Simulation summary

polar orthorhombic Hf0.5Zr0.5O2 (space group Pca2_1) with 12.5% of the cations replaced by La and 12.5% by Ta, stress-free, one quasi-random Hf12Zr12La4Ta4O64 cell by r2SCAN+rVV10 (remark: the polar phase is strongly distorted) -> CN_eff(La) 7.1, mean bond distance of La to its bonded neighbours 2.393 angstrom, CN_eff(Hf) 6.3, mean bond distance of Hf to its bonded neighbours 2.127 angstrom, CN_eff(Zr) 6.3, mean bond distance of Zr to its bonded neighbours 2.140 angstrom
dissociation of adsorbed CH3N(CH3)CH2CHN(CH2)CH3 into adsorbed CH3N(CH3)CH2CHN(CH)CH3 and H on the Al/Co-terminated CoAl(110) surface by rev-vdW-DF2 (remark: not checked against measurements) -> ΔE_rxn (species adsorbed separately) -0.43 eV
Ti substitutionals on Si sites at the (101) TB in C54 TiSi2, 1.24 solute atoms per nm², with a the shortest axis and c the longest by r2SCAN meta-GGA -> shortest Ti-Si contact 2.53 angstrom, shortest Ti-Ti contact 2.68 angstrom, net atomic charge of the Ti solute from Bader analysis 0.97 e, increase in normal expansion over the pure, solute-free grain boundary 0.06 angstrom
free-standing (001) slab of polar orthorhombic (Pca21) HfO2 with 6 cation layers, polar axis c, at -3% biaxial strain, bare, faces named by its polarization as cut by HSE06 on r2SCAN+rVV10 geometries (remark: not checked against measurements; the film left that phase as it relaxed, and what it became depends on the search) -> (E_slab − N·E_bulk)/(2A), with E_bulk at the same strain as the slab 1.421 J m-2, relative energy (unstrained monoclinic P21/c bulk taken as zero) 540.5 meV per cation, vacuum level offset ΔE_vac (positive polar face minus negative polar face) -0.02 eV
hydroxylated tetragonal SrTiO3(001), SrO-ended, with 3.3 OH that bridge two Sr and 3.3 lattice OH per nm² by PBEsol ΔSCF on r2SCAN+rVV10 geometries (remark: its lab check passed, but had no case like this; the real surface's full reconstruction is left out; the surface is metastable, as it has a lower form; its calibration, in a metal, may not carry over) -> Sr 3d5/2 core-level binding energy of an interior atom about 5 Å below the surface (relative to vacuum, calibrated against one experimental peak) 136.07 eV, Ti 2p3/2 core-level binding energy of an interior atom about 5 Å below the surface (relative to vacuum, calibrated against one experimental peak) 460.08 eV
diamond (carbon), carbon self-interstitial neighboring silicon on a lattice site, charge -2, atom: Si with 5 C at 1.74 to 1.95 Å, part of the defect by r2SCAN ΔSCF (remark: such values missed their lab check; the frozen core may make Si's shifts 10 to 20% too large) -> Si 2p core-level binding energy shift relative to substitutional Si on the C site in charge state 0 -2.49 eV, initial-state Si 2p binding-energy shift with respect to the Si_C defect with charge 0 -2.29 eV, final-state contribution to the Si 2p core-level shift relative to Si on the C site in charge state 0 -0.20 eV
F-terminated α-quartz SiO2(0001) (9.7 F/nm²), etch step (*O)2SiF2 + HF(g) → (*O)SiF3 + *OH (HF breaking the Si-O back bond), 1.44 nm² cell by HSE06-D3(BJ)//r2SCAN+rVV10 with a ωB97M-V cluster correction (remark: not checked against measurements) -> ΔE_ads prior to reaction (< 0 when bound) -0.26 eV, product energy minus the sum of the isolated reactant energies -0.01 eV
amorphous phase of In-Ga-Zn-O with 3:2:1 cation stoichiometry, O atom (bonded to 3 In and 1 Zn at 2.04 to 2.23 Å), defect-free, quenched sample 1 by LAK on r2SCAN geometries (remark: such values missed their lab check; a learned potential made the glass) -> NQCC C_Q for ¹⁷O 1.19 MHz
one Hf atom on free-standing graphene with a single C vacancy by r2SCAN+rVV10 (remark: this method missed its lab check) -> E_b at the lowest-energy site, relative to the free atom (positive = bound) 8.84 eV, transition-state energy relative to the isolated atom, for passage through the sheet -3.71 eV, energy change on moving one Hf atom from the bulk to its most stable site -2.15 eV, energy relative to bulk Hf at the transition state for passing through 2.98 eV, energy at the global minimum site vs. adatom on the pristine sheet -7.20 eV, transition-state energy for passing through the sheet, relative to an adatom on the pristine sheet -2.07 eV
NiZr3O in Cmcm, #63, r2SCAN structure, axes a < c < b by HSE06 hybrid DFT -> areal ballistic conductance for transport normal to the (111) plane 0.464 ×10¹⁵ S/m²
MgO in Fm-3m, P on O's site, charge +2, spin 1/2, about C2 symmetry, nucleus: O with 6 Mg at 2.09 to 2.20 Å, 2.81 Å from the atom with the most spin, mean of 2 alike by r2SCAN on HSE06 geometries (remark: this charge is never the stable one; in a test radical the isotropic part was over 25% off the all-electron value) -> isotropic ¹⁷O hyperfine constant A_iso -18.2 MHz, electron–nuclear dipolar coupling constant T for ¹⁷O (A∥ = A_iso + 2T) -9.07 MHz
an isolated pair of neutral W and Tl atoms, lowest electronic state found, classical scattering by the repulsive part of the potential, by centre-of-mass energy by scalar-relativistic r2SCAN (remark: not checked against measurements) -> momentum transfer cross-section σ_mt at a collision energy of 100 eV 5.91 Å², momentum transfer cross-section σ_mt at a collision energy of 300 eV 3.85 Å², momentum transfer cross-section σ_mt at a collision energy of 1000 eV 2.28 Å², momentum transfer cross-section σ_mt at a collision energy of 3000 eV 1.33 Å²